Computed values

crystal & case & method & remark & result \\
\hline
(111) facet of Y2O3 in the bixbyite structure, hydroxylated to 3.1 bridging OH per nm² & Cl atom (in Cl3Hf; bonded to Hf, and to Y of the surface) of the adsorbed product of the step O-H* + HfCl4 → O-HfCl3* + HCl, at a coverage of 0.52/nm² & r2SCAN ΔSCF on r2SCAN+rVV10 geometries & not checked against measurements; the product may have lower forms & core-level Cl 2p3/2 binding-energy shift (relative to Cl bonded to Hf in gaseous HfCl4) -3.30 eV; initial-state part of the Cl 2p3/2 shift (relative to Cl bonded to Hf in gaseous HfCl4) -2.18 eV; final-state (screening) part of the Cl 2p3/2 shift (relative to Cl bonded to Hf in gaseous HfCl4) -1.12 eV \\
bare rutile SnO2(110) & ordered monolayer of the thiol C18H38S (R-SH → RS* + H*, R = octadecyl, H* on a surface anion), coverage 3.11 molecules nm⁻², 2 per surface cell & r2SCAN+rVV10 on rev-vdW-DF2 geometries & this kind of calculation missed its lab check; sensitive to the slab's thickness; such changes were mostly too negative & change in work function on coating (the step in the vacuum level, with no band bending) -1.36 eV \\
(111) face of Si with one Si–H bond per top-layer atom & ordered monolayer of the alkyne C20H38 (Si-H* + R-C≡CH → Si-CH=CHR*, R = octadecyl), coverage 3.91 molecules nm⁻², 2 per surface cell & rev-vdW-DF2 & this kind of calculation missed its lab check; such tilts were far too large & mean tilt of the tails from the surface normal 47.5 degrees \\
wz-Al0.67Sc0.33N:Mg,Ti with 8.33% Mg and 8.33% Ti as percentages of all cation sites & fully relaxed Al24Sc16Ti4Mg4N48 supercell, one special quasi-random structure & HSE & the same calculation in r2SCAN+rVV10 missed its lab check; functionals disagree widely & electromechanical coupling kt² 34.1 % \\